Relaxed structures from a DFT study of Cl on C's site at the Si core of the basal 90° Shockley partial in SiC (P63mc)

They can include metastable forms and reference structures, such as a clean host or a free molecule. Learned potentials proposed many of the starting structures, and made any amorphous part.

The defect in the dipole's cell (C447ClSi448, charge +1), relaxed in r2SCAN:
896
Lattice="19.5304 -20.1947 -1.4829 17.7455 20.1947 1.5496 0 0 12.3107" pbc="T T T"
C 7.013 -2.979 -0.085
Si 5.336 -2.251 -0.105
C 19.104 -17.968 -0.037
Si 20.902 -17.343 -0.037
C 20.983 -15.45 -0.012
C 15.69 -15.423 -0.016
Si 17.463 -14.8 -0.01
Si 22.775 -14.825 -0.005
C 17.499 -12.907 0.012
C 22.812 -12.921 0.022
Si 15.737 -12.276 0.014
Si 21.039 -12.285 0.02
Si 26.384 -12.311 0.045
C 10.432 -10.416 0.024
C 15.736 -10.397 0.033
C 21.047 -10.391 0.04
C 26.389 -10.395 0.05
Si 13.964 -9.78 0.033
Si 19.269 -9.76 0.041
Si 24.612 -9.747 0.048
C 8.651 -7.952 0.005
Si 10.424 -7.358 0.038
C 31.809 -5.309 0.026
Si 6.939 -4.851 -0.033
Si 28.171 -4.565 0.034
C 33.734 -2.803 -0.01
C 28.165 -2.593 -0.001
Si 31.964 -2.14 -0.026
C 13.941 -7.901 0.052
C 19.247 -7.864 0.061
C 24.609 -7.829 0.064
C 29.967 -7.818 0.051
Si 15.696 -7.261 0.061
Si 21.019 -7.232 0.067
Si 26.391 -7.175 0.065
C 10.413 -5.509 0.062
C 15.644 -5.377 0.086
C 20.966 -5.339 0.089
C 26.379 -5.252 0.08
Si 12.141 -4.822 0.085
Si 17.392 -4.731 0.092
Si 22.735 -4.693 0.096
C 12.084 -2.937 0.134
C 17.277 -2.838 0.116
C 22.619 -2.799 0.126
Si 15.482 -2.226 0.126
Si 20.793 -2.191 0.121
Si 26.222 -2.072 0.132
C 20.577 -0.305 0.14
Si 18.772 0.316 0.131
Si 10.322 -2.41 0.157
C 15.255 -0.339 0.154
Si 13.428 0.271 0.2
Si 24.048 0.369 0.196
C 25.841 -0.217 0.301
C 9.898 -0.576 0.452
C 8.31 -0.559 1.1
C 29.621 -0.188 1.302
C 4.439 -2.873 1.446
Si 7.892 -2.391 1.441
Si 2.717 -2.208 1.448
C 2.933 -0.316 1.409
Si 4.761 0.295 1.363
Si 31.411 0.392 1.423
C 4.939 2.184 1.428
Si 6.777 2.769 1.437
Si 18.245 -17.329 1.504
C 23.656 -15.471 1.53
C 18.328 -15.44 1.525
Si 14.834 -14.775 1.527
Si 20.11 -14.81 1.53
C 14.858 -12.893 1.549
Si 7.772 -7.35 1.538
C 7.782 -5.495 1.521
C 30.996 -2.747 1.525
Si 34.669 -2.177 1.522
Si 29.203 -2.042 1.498
C 34.881 -0.287 1.486
Si 36.685 0.338 1.498
C 31.587 2.278 1.497
Si 33.361 2.885 1.51
Si 28.168 3.022 1.524
C 6.819 4.676 1.493
C 28.18 4.87 1.54
Si 29.95 5.452 1.538
C 12.204 9.783 1.546
Si 15.788 10.415 1.518
C 15.802 12.315 1.525
C 21.107 12.284 1.532
Si 17.59 12.941 1.522
Si 22.881 12.89 1.534
Si 12.229 12.982 1.525
C 17.646 14.828 1.503
C 22.912 14.765 1.51
Si 14.091 15.499 1.498
Si 19.44 15.459 1.498
C 19.556 17.352 1.467
Si 17.813 18.003 1.467
C 20.15 -12.913 1.554
C 25.485 -12.945 1.576
Si 13.094 -12.272 1.551
Si 18.382 -12.282 1.555
Si 23.709 -12.293 1.566
C 13.089 -10.406 1.568
C 18.386 -10.394 1.575
C 23.717 -10.388 1.581
Si 11.316 -9.807 1.566
Si 16.613 -9.766 1.576
Si 21.937 -9.755 1.582
Si 27.28 -9.745 1.592
C 11.303 -7.946 1.577
C 16.587 -7.876 1.597
C 21.924 -7.85 1.602
C 27.285 -7.814 1.599
Si 13.055 -7.3 1.593
Si 18.351 -7.245 1.603
Si 23.702 -7.209 1.607
Si 29.062 -7.156 1.582
C 13.02 -5.426 1.62
C 18.294 -5.357 1.626
C 23.662 -5.309 1.628
C 29.085 -5.22 1.571
Si 9.545 -4.918 1.602
Si 14.753 -4.756 1.63
Si 20.053 -4.716 1.632
Si 25.441 -4.644 1.631
Si 30.913 -4.642 1.555
C 10.51 2.081 1.649
C 15.942 2.194 1.649
C 21.252 2.227 1.647
C 26.432 2.391 1.638
Si 12.302 2.762 1.647
Si 17.705 2.827 1.64
Si 22.991 2.874 1.646
C 12.237 4.668 1.604
C 17.619 4.721 1.611
C 22.925 4.76 1.61
Si 8.623 5.289 1.56
Si 14.016 5.322 1.6
Si 19.386 5.359 1.607
Si 24.669 5.43 1.596
C 8.634 7.22 1.555
C 13.992 7.237 1.581
C 19.345 7.256 1.583
C 24.648 7.3 1.577
C 29.956 7.321 1.558
Si 12.196 7.868 1.574
Si 17.569 7.874 1.573
Si 22.878 7.893 1.579
Si 28.184 7.921 1.562
C 17.562 9.77 1.551
C 22.868 9.765 1.561
Si 10.415 10.442 1.551
Si 21.11 10.399 1.55
Si 26.404 10.38 1.566
C 9.558 -3.089 1.667
C 14.652 -2.863 1.663
C 19.934 -2.823 1.656
C 25.349 -2.743 1.668
Si 12.868 -2.266 1.682
Si 18.126 -2.208 1.656
Si 23.486 -2.158 1.669
C 17.921 -0.321 1.67
C 23.219 -0.279 1.721
Si 16.109 0.299 1.682
Si 21.421 0.334 1.683
C 12.577 -0.382 1.764
Si 10.705 0.181 1.892
Si 26.624 0.545 1.883
Si 7.493 0.207 2.747
Si 28.832 0.553 2.806
C 5.621 -0.359 2.874
C 19.104 -17.967 3.041
Si 20.902 -17.342 3.041
Si 6.939 -4.851 3.044
C 7.013 -2.979 2.993
Si 5.336 -2.251 2.973
C 32.238 -0.258 2.976
Si 2.075 0.325 2.956
Si 34.036 0.355 3.02
C 7.684 2.103 2.967
C 2.241 2.215 2.98
C 34.206 2.242 3.046
C 29.009 2.398 3.041
Si 4.056 2.828 2.975
Si 30.768 2.946 3.043
Si 5.928 5.334 3.033
Si 14.902 12.973 3.041
C 20.293 14.812 3.043
C 14.974 14.854 3.041
Si 22.077 15.427 3.039
Si 16.78 15.477 3.035
C 16.896 17.368 3.012
C 20.984 -15.45 3.065
C 15.69 -15.423 3.062
Si 17.463 -14.8 3.068
Si 22.776 -14.825 3.073
C 17.499 -12.907 3.09
C 22.813 -12.921 3.1
Si 15.737 -12.276 3.091
Si 21.04 -12.285 3.098
Si 26.383 -12.312 3.122
C 10.432 -10.416 3.101
C 15.736 -10.397 3.111
C 21.048 -10.391 3.117
C 26.382 -10.395 3.123
Si 13.964 -9.78 3.111
Si 19.27 -9.76 3.118
Si 24.609 -9.746 3.124
C 8.65 -7.952 3.083
C 13.941 -7.901 3.129
C 19.248 -7.864 3.139
C 24.609 -7.829 3.142
C 29.955 -7.801 3.116
Si 10.424 -7.358 3.115
Si 15.696 -7.261 3.139
Si 21.02 -7.232 3.144
Si 26.392 -7.177 3.144
C 10.413 -5.509 3.139
C 31.807 -5.29 3.097
Si 28.172 -4.567 3.112
C 33.737 -2.805 3.069
C 28.166 -2.594 3.078
Si 31.964 -2.141 3.053
Si 9.541 2.687 3.138
C 9.524 4.619 3.117
C 14.941 4.693 3.141
C 25.548 4.832 3.136
C 30.813 4.818 3.071
Si 11.309 5.29 3.127
Si 16.714 5.337 3.141
Si 22.038 5.378 3.145
Si 27.304 5.467 3.09
C 11.305 7.21 3.108
C 16.676 7.245 3.119
C 22.002 7.265 3.122
C 27.298 7.327 3.1
Si 9.521 7.875 3.096
Si 14.891 7.857 3.106
Si 20.233 7.878 3.115
Si 25.525 7.912 3.112
C 9.521 9.796 3.087
C 14.886 9.769 3.069
C 20.231 9.764 3.093
C 25.516 9.773 3.106
Si 13.088 10.42 3.081
Si 18.484 10.409 3.064
Si 23.748 10.386 3.098
C 13.123 12.336 3.072
C 18.468 12.303 3.066
C 23.743 12.259 3.079
Si 20.25 12.927 3.064
C 15.644 -5.377 3.164
C 20.966 -5.339 3.166
C 26.38 -5.253 3.158
Si 12.14 -4.822 3.163
Si 17.392 -4.731 3.169
Si 22.735 -4.694 3.173
C 12.084 -2.937 3.211
C 17.277 -2.838 3.194
C 22.619 -2.799 3.204
Si 10.322 -2.411 3.234
Si 15.482 -2.226 3.203
Si 20.793 -2.191 3.198
Si 26.222 -2.073 3.21
C 15.255 -0.339 3.231
C 20.577 -0.306 3.217
Si 18.773 0.313 3.207
C 13.246 2.163 3.2
C 18.61 2.208 3.181
C 23.868 2.26 3.191
Si 15.021 2.797 3.18
Si 20.362 2.844 3.18
Si 25.572 2.97 3.175
C 20.281 4.734 3.15
Si 13.427 0.269 3.276
Si 24.048 0.369 3.274
C 25.841 -0.218 3.379
C 9.897 -0.577 3.529
C 8.31 -0.559 4.177
Si 15.953 10.525 4.334
C 29.621 -0.189 4.38
Si 4.761 0.295 4.441
C 4.439 -2.874 4.524
Si 7.892 -2.391 4.519
Si 2.717 -2.207 4.526
C 2.933 -0.315 4.487
Si 31.411 0.391 4.501
C 4.938 2.184 4.505
Si 6.776 2.768 4.515
C 19.557 17.354 4.545
Si 17.813 18.003 4.545
C 18.008 19.895 4.519
Si 18.246 -17.329 4.582
C 23.656 -15.471 4.608
C 18.329 -15.44 4.603
Si 14.834 -14.775 4.604
Si 20.11 -14.81 4.608
C 14.858 -12.893 4.626
C 20.15 -12.912 4.632
Si 13.094 -12.272 4.628
Si 18.383 -12.282 4.633
Si 23.709 -12.293 4.645
C 13.089 -10.406 4.645
Si 11.316 -9.807 4.643
Si 7.772 -7.35 4.615
C 7.781 -5.495 4.598
Si 30.913 -4.643 4.64
C 30.996 -2.748 4.606
Si 34.67 -2.176 4.6
Si 29.203 -2.042 4.577
C 34.881 -0.287 4.564
Si 36.685 0.339 4.575
C 31.587 2.278 4.574
Si 33.361 2.885 4.587
Si 28.168 3.023 4.602
C 6.818 4.675 4.571
C 28.18 4.87 4.618
Si 8.622 5.285 4.636
Si 29.95 5.452 4.615
C 8.631 7.212 4.628
C 13.987 7.197 4.64
C 29.956 7.321 4.636
Si 12.188 7.854 4.639
Si 17.574 7.86 4.642
Si 28.183 7.921 4.64
C 12.194 9.735 4.567
C 17.588 9.764 4.624
C 22.864 9.766 4.64
Si 21.105 10.4 4.633
Si 26.403 10.38 4.643
C 15.813 12.333 4.588
C 21.105 12.285 4.61
Si 22.881 12.89 4.612
Si 12.214 13.019 4.59
Si 17.613 12.963 4.599
C 17.65 14.838 4.58
C 22.911 14.765 4.588
Si 14.094 15.497 4.578
Si 19.445 15.464 4.576
C 25.486 -12.945 4.654
C 18.387 -10.394 4.653
C 23.718 -10.388 4.661
Si 16.613 -9.765 4.654
Si 21.937 -9.754 4.661
Si 27.263 -9.758 4.672
C 11.303 -7.946 4.654
C 16.587 -7.876 4.674
C 21.924 -7.85 4.68
C 27.286 -7.821 4.679
Si 13.055 -7.3 4.67
Si 18.351 -7.245 4.681
Si 23.702 -7.209 4.685
Si 29.066 -7.16 4.667
C 13.019 -5.426 4.698
C 18.294 -5.357 4.704
C 23.662 -5.309 4.706
C 29.086 -5.224 4.654
Si 9.545 -4.919 4.68
Si 14.753 -4.756 4.707
Si 20.053 -4.716 4.71
Si 25.442 -4.644 4.709
C 9.558 -3.089 4.744
C 14.652 -2.863 4.74
C 19.934 -2.823 4.734
C 25.349 -2.744 4.746
Si 18.126 -2.208 4.734
Si 23.486 -2.158 4.747
C 17.922 -0.321 4.748
C 10.507 2.077 4.727
C 15.941 2.193 4.728
C 21.251 2.227 4.724
C 26.432 2.391 4.716
Si 12.296 2.751 4.725
Si 17.709 2.816 4.715
Si 22.991 2.874 4.724
C 12.227 4.655 4.68
C 17.625 4.709 4.682
C 22.924 4.76 4.689
Si 14.004 5.271 4.656
Si 19.392 5.355 4.683
Si 24.669 5.43 4.674
C 19.346 7.254 4.66
C 24.647 7.3 4.655
Si 22.877 7.893 4.657
Si 10.412 10.457 4.662
Si 12.868 -2.266 4.76
C 12.577 -0.382 4.843
C 23.219 -0.279 4.799
Si 16.108 0.296 4.761
Si 21.421 0.334 4.76
Si 10.703 0.178 4.971
Si 26.624 0.545 4.96
Si 7.493 0.207 5.824
Si 28.832 0.553 5.883
C 5.621 -0.359 5.951
Si 2.075 0.325 6.035
C 7.684 2.104 6.045
C 19.104 -17.968 6.118
Si 20.902 -17.342 6.118
C 15.69 -15.423 6.139
C 20.983 -15.45 6.143
Si 17.463 -14.8 6.145
Si 6.939 -4.851 6.122
C 7.013 -2.979 6.071
C 33.737 -2.806 6.144
Si 5.336 -2.251 6.051
Si 31.964 -2.141 6.132
C 32.238 -0.258 6.054
Si 34.036 0.355 6.098
C 2.241 2.215 6.058
C 34.206 2.242 6.124
C 29.009 2.398 6.119
Si 4.056 2.828 6.053
Si 30.768 2.946 6.121
C 30.813 4.818 6.149
Si 5.928 5.334 6.111
C 18.461 12.308 6.146
C 13.098 12.376 6.146
Si 14.905 12.943 6.142
Si 20.249 12.927 6.145
C 14.979 14.836 6.121
C 20.293 14.811 6.121
Si 22.077 15.427 6.118
Si 16.78 15.477 6.117
C 16.896 17.368 6.09
Si 22.775 -14.825 6.151
C 17.499 -12.907 6.168
C 22.813 -12.921 6.178
Si 15.737 -12.276 6.169
Si 21.04 -12.285 6.176
Si 26.383 -12.312 6.202
C 10.432 -10.416 6.179
C 15.736 -10.397 6.188
C 21.048 -10.391 6.196
C 26.381 -10.394 6.214
Si 13.964 -9.78 6.188
Si 19.27 -9.76 6.196
Si 24.609 -9.746 6.208
C 8.65 -7.952 6.16
C 13.941 -7.901 6.207
C 19.248 -7.864 6.216
C 24.609 -7.829 6.221
C 29.954 -7.8 6.22
Si 10.424 -7.358 6.193
Si 15.696 -7.261 6.216
Si 21.02 -7.232 6.222
Si 26.392 -7.177 6.221
C 10.413 -5.509 6.217
C 15.644 -5.377 6.242
C 20.966 -5.339 6.244
C 26.38 -5.253 6.236
C 31.807 -5.289 6.188
Si 12.14 -4.822 6.241
Si 17.392 -4.731 6.247
Si 28.172 -4.566 6.193
C 28.166 -2.593 6.157
Si 9.541 2.688 6.217
C 9.525 4.622 6.197
C 14.939 4.703 6.228
C 20.28 4.734 6.23
C 25.548 4.832 6.214
Si 11.312 5.289 6.212
Si 16.747 5.293 6.225
Si 22.038 5.379 6.223
Si 27.304 5.467 6.168
C 11.308 7.216 6.189
C 16.706 7.211 6.2
C 21.999 7.267 6.2
C 27.297 7.327 6.177
Si 14.893 7.434 6.199
Si 9.505 7.861 6.173
Si 20.228 7.881 6.197
Si 25.525 7.912 6.19
Cl 14.868 9.738 6.172
C 9.479 9.757 6.161
C 20.215 9.768 6.176
C 25.516 9.773 6.183
Si 18.463 10.418 6.169
Si 23.747 10.386 6.176
Si 12.409 10.649 6.162
C 23.743 12.259 6.156
Si 22.735 -4.694 6.251
C 12.084 -2.937 6.289
C 17.277 -2.838 6.272
C 22.619 -2.799 6.281
Si 10.321 -2.411 6.312
Si 15.482 -2.226 6.281
Si 20.793 -2.191 6.276
Si 26.222 -2.072 6.288
C 15.256 -0.339 6.309
C 20.577 -0.306 6.295
Si 18.773 0.313 6.286
C 13.245 2.163 6.278
C 18.609 2.208 6.262
C 23.868 2.26 6.269
Si 15.022 2.79 6.263
Si 20.362 2.844 6.259
Si 25.572 2.97 6.253
Si 13.427 0.267 6.355
Si 24.048 0.369 6.352
C 25.841 -0.217 6.457
C 9.897 -0.578 6.607
C 8.31 -0.559 7.255
C 29.621 -0.188 7.457
Si 4.761 0.295 7.519
C 4.439 -2.874 7.602
Si 7.892 -2.392 7.597
Si 2.717 -2.208 7.605
C 2.932 -0.316 7.565
C 34.881 -0.287 7.642
Si 31.411 0.392 7.579
C 4.938 2.184 7.583
Si 6.776 2.768 7.593
C 6.818 4.675 7.649
C 19.557 17.354 7.623
Si 17.813 18.003 7.624
C 18.008 19.895 7.596
Si 18.245 -17.329 7.66
C 23.656 -15.471 7.686
C 18.328 -15.44 7.681
Si 14.834 -14.775 7.682
Si 20.11 -14.81 7.686
C 14.858 -12.893 7.704
C 20.15 -12.913 7.71
C 25.485 -12.945 7.733
Si 13.094 -12.272 7.706
Si 18.382 -12.282 7.71
Si 23.709 -12.293 7.723
C 13.089 -10.406 7.723
C 18.386 -10.394 7.73
C 23.717 -10.388 7.741
Si 11.316 -9.807 7.721
Si 16.613 -9.765 7.731
Si 21.937 -9.755 7.74
C 11.303 -7.946 7.732
Si 7.772 -7.35 7.693
Si 13.055 -7.3 7.748
C 7.782 -5.495 7.676
C 29.085 -5.219 7.737
Si 30.913 -4.641 7.724
C 30.996 -2.746 7.686
Si 34.669 -2.177 7.678
Si 29.203 -2.042 7.656
Si 36.685 0.338 7.653
C 31.587 2.278 7.652
Si 33.361 2.885 7.665
Si 28.168 3.022 7.68
C 28.18 4.87 7.695
Si 8.622 5.285 7.719
Si 29.95 5.452 7.693
C 8.631 7.211 7.715
C 19.346 7.254 7.741
C 24.647 7.3 7.733
C 29.956 7.321 7.714
Si 12.187 7.854 7.735
Si 22.877 7.893 7.735
Si 28.183 7.921 7.717
C 17.588 9.762 7.723
C 22.864 9.766 7.717
Si 21.105 10.4 7.712
Si 26.403 10.38 7.721
Si 10.411 10.458 7.659
C 15.812 12.327 7.701
C 21.105 12.285 7.689
Si 22.881 12.89 7.69
Si 12.213 13.019 7.698
Si 17.612 12.96 7.685
C 17.649 14.836 7.661
C 22.911 14.765 7.666
Si 14.094 15.497 7.657
Si 19.444 15.463 7.655
Si 27.28 -9.745 7.752
C 16.587 -7.876 7.752
C 21.924 -7.85 7.758
C 27.285 -7.814 7.76
Si 18.351 -7.245 7.758
Si 23.702 -7.209 7.763
Si 29.062 -7.155 7.752
C 13.02 -5.426 7.775
C 18.294 -5.357 7.782
C 23.662 -5.309 7.784
Si 9.545 -4.919 7.758
Si 14.753 -4.756 7.785
Si 20.053 -4.716 7.787
Si 25.441 -4.644 7.787
C 9.558 -3.089 7.822
C 14.652 -2.863 7.818
C 19.934 -2.823 7.812
C 25.349 -2.743 7.824
Si 12.868 -2.266 7.838
Si 18.126 -2.208 7.812
Si 23.486 -2.158 7.825
C 17.921 -0.321 7.827
Si 16.108 0.296 7.84
Si 21.42 0.334 7.839
C 10.506 2.077 7.805
C 15.941 2.193 7.809
C 21.251 2.227 7.803
C 26.432 2.391 7.793
Si 12.296 2.751 7.806
Si 17.709 2.816 7.801
Si 22.991 2.874 7.801
C 12.227 4.655 7.763
C 17.626 4.709 7.776
C 22.924 4.76 7.766
Si 14.004 5.271 7.788
Si 19.392 5.355 7.767
Si 24.669 5.43 7.751
C 13.985 7.193 7.757
Si 17.575 7.859 7.751
C 12.192 9.737 7.765
C 12.577 -0.382 7.921
C 23.219 -0.279 7.877
Si 10.702 0.178 8.049
Si 26.624 0.545 8.038
Si 15.951 10.52 7.995
Si 7.492 0.206 8.902
C 5.621 -0.359 9.029
Si 28.833 0.552 8.961
C 7.013 -2.979 9.149
Si 5.336 -2.251 9.129
C 32.238 -0.256 9.132
Si 2.075 0.325 9.112
C 7.684 2.103 9.123
C 2.241 2.214 9.135
Si 4.056 2.828 9.13
C 19.104 -17.968 9.196
Si 20.902 -17.342 9.196
C 20.983 -15.45 9.221
C 15.69 -15.423 9.217
Si 17.463 -14.8 9.223
Si 22.775 -14.825 9.228
C 17.499 -12.907 9.245
Si 15.737 -12.276 9.246
C 8.651 -7.952 9.238
Si 6.939 -4.851 9.2
C 33.734 -2.804 9.224
C 28.165 -2.592 9.235
Si 31.964 -2.139 9.21
Si 34.036 0.355 9.175
C 34.206 2.242 9.201
C 29.009 2.398 9.197
Si 30.768 2.947 9.198
C 30.813 4.818 9.226
Si 5.928 5.334 9.19
Si 27.304 5.467 9.245
Si 9.52 7.874 9.249
C 9.521 9.796 9.235
Si 13.088 10.42 9.247
C 13.122 12.335 9.221
C 18.467 12.302 9.227
C 23.743 12.259 9.234
Si 20.249 12.926 9.226
Si 14.901 12.972 9.241
C 20.293 14.811 9.199
C 14.974 14.853 9.201
Si 22.077 15.427 9.196
Si 16.78 15.477 9.198
C 16.896 17.368 9.168
C 22.812 -12.921 9.255
Si 21.039 -12.285 9.253
Si 26.384 -12.311 9.28
C 10.432 -10.416 9.256
C 15.736 -10.397 9.266
C 21.047 -10.391 9.273
C 26.389 -10.395 9.287
Si 13.964 -9.78 9.266
Si 19.269 -9.76 9.274
Si 24.611 -9.747 9.284
C 13.941 -7.901 9.285
C 19.247 -7.864 9.294
C 24.609 -7.829 9.299
C 29.967 -7.818 9.285
Si 10.424 -7.358 9.271
Si 15.696 -7.261 9.294
Si 21.019 -7.232 9.3
Si 26.391 -7.175 9.301
C 10.414 -5.509 9.295
C 15.644 -5.377 9.319
C 20.966 -5.339 9.322
C 26.379 -5.252 9.315
C 31.809 -5.31 9.26
Si 12.141 -4.822 9.318
Si 17.392 -4.731 9.325
Si 22.735 -4.693 9.329
Si 28.171 -4.565 9.271
C 17.277 -2.838 9.35
C 18.61 2.208 9.343
C 23.868 2.26 9.346
Si 9.541 2.687 9.296
Si 15.021 2.797 9.346
Si 20.362 2.844 9.338
Si 25.572 2.97 9.33
C 9.524 4.619 9.276
C 14.94 4.693 9.315
C 20.281 4.734 9.309
C 25.548 4.832 9.291
Si 11.309 5.289 9.295
Si 16.714 5.337 9.307
Si 22.038 5.378 9.302
C 11.304 7.21 9.27
C 16.676 7.244 9.28
C 22.002 7.265 9.278
C 27.298 7.327 9.255
Si 14.891 7.855 9.282
Si 20.233 7.878 9.279
Si 25.525 7.912 9.268
C 14.886 9.767 9.272
C 20.23 9.764 9.259
C 25.516 9.773 9.261
Si 18.482 10.408 9.274
Si 23.748 10.386 9.254
C 12.084 -2.937 9.367
C 22.619 -2.799 9.359
Si 10.322 -2.411 9.39
Si 15.482 -2.226 9.359
Si 20.793 -2.191 9.354
Si 26.222 -2.072 9.366
C 15.255 -0.339 9.388
C 20.577 -0.306 9.373
Si 13.427 0.269 9.434
Si 18.773 0.314 9.365
Si 24.047 0.369 9.429
C 13.245 2.163 9.357
C 25.84 -0.217 9.534
C 9.897 -0.577 9.686
C 8.311 -0.559 10.333
C 29.622 -0.189 10.535
C 2.932 -0.316 10.642
Si 4.761 0.295 10.596
Si 18.245 -17.329 10.737
C 4.439 -2.874 10.679
Si 7.892 -2.391 10.674
Si 2.716 -2.209 10.682
Si 29.204 -2.042 10.732
C 34.881 -0.287 10.719
Si 36.685 0.338 10.731
Si 31.411 0.393 10.656
C 4.938 2.184 10.661
C 31.587 2.279 10.73
Si 6.777 2.769 10.67
Si 33.361 2.886 10.743
C 6.819 4.676 10.727
C 17.646 14.828 10.738
C 22.912 14.765 10.744
Si 14.091 15.499 10.737
Si 19.44 15.458 10.733
C 19.556 17.352 10.701
Si 17.813 18.002 10.702
C 18.008 19.895 10.674
C 23.656 -15.471 10.763
C 18.328 -15.44 10.758
Si 14.834 -14.775 10.76
Si 20.11 -14.81 10.763
C 14.858 -12.893 10.782
C 20.15 -12.913 10.787
C 25.485 -12.945 10.81
Si 13.094 -12.272 10.783
Si 18.382 -12.282 10.788
Si 23.709 -12.293 10.8
C 13.089 -10.406 10.801
C 18.386 -10.394 10.808
C 23.717 -10.388 10.817
Si 11.316 -9.807 10.799
Si 16.613 -9.766 10.809
Si 21.936 -9.755 10.816
Si 27.283 -9.747 10.827
C 11.303 -7.946 10.81
C 16.587 -7.876 10.83
C 21.923 -7.85 10.835
C 27.29 -7.816 10.835
Si 7.773 -7.35 10.771
Si 13.055 -7.3 10.826
Si 18.35 -7.245 10.836
Si 23.701 -7.209 10.84
Si 29.071 -7.166 10.822
C 7.782 -5.495 10.754
C 29.087 -5.229 10.809
Si 9.545 -4.918 10.835
Si 30.916 -4.652 10.795
C 30.996 -2.752 10.761
Si 34.669 -2.177 10.756
Si 28.168 3.023 10.757
C 12.236 4.668 10.839
C 17.619 4.721 10.847
C 22.925 4.76 10.845
C 28.18 4.87 10.773
Si 8.623 5.288 10.795
Si 14.016 5.322 10.843
Si 19.386 5.359 10.843
Si 24.669 5.43 10.829
Si 29.95 5.452 10.771
C 8.634 7.22 10.789
C 13.992 7.237 10.812
C 19.345 7.255 10.818
C 24.648 7.3 10.811
C 29.956 7.321 10.791
Si 12.196 7.868 10.8
Si 17.569 7.874 10.819
Si 22.878 7.893 10.813
Si 28.184 7.921 10.795
C 12.204 9.783 10.787
C 17.561 9.77 10.796
C 22.868 9.765 10.797
Si 10.415 10.442 10.769
Si 15.787 10.415 10.815
Si 21.11 10.399 10.794
Si 26.404 10.38 10.798
C 15.801 12.315 10.765
C 21.107 12.284 10.767
Si 17.59 12.941 10.763
Si 22.881 12.89 10.768
Si 12.229 12.982 10.763
C 13.02 -5.426 10.853
C 18.294 -5.357 10.859
C 23.661 -5.309 10.861
Si 14.753 -4.756 10.863
Si 20.053 -4.716 10.865
Si 25.44 -4.643 10.864
C 9.558 -3.089 10.9
C 14.652 -2.863 10.896
C 19.933 -2.823 10.889
C 25.348 -2.743 10.902
Si 12.868 -2.266 10.916
Si 18.126 -2.208 10.89
Si 23.485 -2.157 10.902
C 17.921 -0.321 10.905
Si 16.108 0.299 10.918
Si 21.421 0.334 10.916
C 10.51 2.081 10.882
C 15.942 2.194 10.887
C 21.252 2.227 10.881
C 26.432 2.391 10.871
Si 12.302 2.762 10.883
Si 17.705 2.827 10.876
Si 22.991 2.874 10.879
C 12.577 -0.382 10.999
C 23.219 -0.278 10.955
Si 10.704 0.181 11.126
Si 26.624 0.545 11.116
Si 7.494 0.207 11.98
Si 28.833 0.553 12.038
C 5.621 -0.359 12.106
C 32.238 -0.257 12.208
Si 2.075 0.325 12.189
C 7.686 2.105 12.2
C 2.241 2.214 12.213
Si 4.056 2.828 12.208
C 16.896 17.367 12.245
Si 34.036 0.355 12.253
C 34.206 2.242 12.279
C 29.009 2.398 12.274
Si 30.768 2.947 12.276
C 30.813 4.818 12.304
Si 5.928 5.334 12.267
Si 27.304 5.467 12.323
C 11.311 7.222 12.344
C 27.298 7.327 12.333
Si 9.524 7.87 12.328
Si 14.884 7.866 12.349
Si 25.526 7.912 12.345
C 9.533 9.792 12.316
C 14.877 9.769 12.326
C 20.221 9.767 12.331
C 25.518 9.772 12.339
Si 13.089 10.424 12.319
Si 18.458 10.405 12.325
Si 23.751 10.386 12.331
C 13.125 12.335 12.302
C 18.464 12.3 12.302
C 23.745 12.259 12.312
Si 20.243 12.924 12.3
Si 14.912 12.958 12.297
C 14.974 14.849 12.276
C 20.292 14.809 12.276
Si 22.076 15.426 12.273
Si 16.778 15.474 12.272
C 13.247 2.166 12.433
C 18.609 2.211 12.417
C 23.869 2.26 12.424
Si 9.543 2.691 12.372
Si 15.02 2.808 12.418
Si 20.361 2.846 12.414
Si 25.573 2.97 12.408
C 9.527 4.626 12.352
C 14.937 4.705 12.383
C 20.279 4.735 12.385
C 25.548 4.832 12.369
Si 11.316 5.297 12.367
Si 16.711 5.346 12.379
Si 22.037 5.379 12.379
C 16.673 7.249 12.355
C 22.002 7.266 12.355
Si 20.231 7.881 12.352
C 18.008 19.895 13.752
